1. tetragonal Ga₅PAs₄ in I4̄m2: MS1 direction-averaged hole mass mh (harmonic mean) 0.134 m₀
2. tetragonal LiHg₂AlSe₄ in I4̄: r2SCAN direction-averaged hole mass mh (harmonic mean) 0.394 m₀
3. trigonal SnBi₄S₇ in P3̄m1: vdW-DF2 (remark: doubtful) direction-averaged hole mass mh (harmonic mean) 0.786 m₀
4. trigonal HfSn₂S₄Se₂ in P3̄m1: optB88-vdW direction-averaged hole mass mh (harmonic mean) 0.456 m₀, G_Hill 21.81 GPa, VRH-averaged elastic modulus E 54.30 GPa, C11 121.0 GPa, C12 28.71 GPa
5. AlB4P3As2 in R3m: r2SCAN direction-averaged hole mass mh (harmonic mean) 0.366 m₀
6. Al2SnTe in I-42d: r2SCAN direction-averaged hole mass mh (harmonic mean) 0.216 m₀
7. triclinic Zn₃CdAl₂P₂N₈ in P1: r2SCAN direction-averaged hole mass mh (harmonic mean) 1.162 m₀
8. monoclinic SrCaO₄ in C2: r2SCAN direction-averaged hole mass mh (harmonic mean) 1.604 m₀